{"compound": "TaNb2Co2Al7", "space_group": "Cm", "method": "SevenNet-0 (machine-learned potential)", "volume [Å³ per atom]": 15}
{"compound": "ordered Sc0.4In0.2Al0.4N", "space_group": "P-1, no. 2", "method": "PBEsol", "hole mass (harmonic mean over directions) [m_e]": 0.505}
{"compound": "SnY4SbS2", "space_group": "P2/m, no. 10", "method": "r2SCAN", "density of states within about 0.2 eV of the Fermi level [states/eV per atom]": 0.289}
{"compound": "Ni2La3S6", "space_group": "I4/mmm, no. 139", "system": "+2.4% biaxial strain in the (001) plane, other dimensions held", "method": "HSE06", "energy relative to the unstrained cell [meV/atom]": 15.73, "mean in-plane stress, positive in tension [GPa]": 4.527}
{"compound": "ordered Mg0.25Hg0.25Zn0.5O", "space_group": "I-42m, no. 121", "method": "r2SCAN", "formation energy [eV per atom]": -1.6}
{"compound": "ordered Ba1.5Sr0.5GeO3", "space_group": "P-3m1, no. 164", "method": "r2SCAN+rVV10", "formation energy [eV per atom]": -2.6}
{"compound": "Zr2V2S7Se", "space_group": "Cm", "method": "EV93", "net magnetic moment [μB per atom]": 0.2}
{"compound": "Cd3STe2", "space_group": "P3m1, no. 156", "method": "PET-OMAD-S (machine-learned potential)", "shear modulus (Hill average) [GPa]": 13.75, "Young's modulus (Hill average) [GPa]": 37.37, "elastic constant C11 [GPa]": 62.10, "elastic constant C12 [GPa]": 36.16, "elastic constant C13 [GPa]": 31.85, "elastic constant C33 [GPa]": 75.69}
{"compound": "C10H34N4Li2O22P4", "space_group": "P-1", "method": "PBEsol", "remark": "doubtful", "hole mass (harmonic mean over directions) [m_e]": 6.192}
{"compound": "TaW4MoN6", "space_group": "P3m1", "method": "PBEsol", "formation energy [eV per atom]": -0.3}
{"compound": "Al2GaN3", "space_group": "Imm2, no. 44", "method": "MS2", "volume [Å³ per atom]": 11}
{"compound": "TaNi3", "space_group": "Pmmn", "method": "HSE06", "density of states within about 0.2 eV of the Fermi level [states/eV per atom]": 0.386}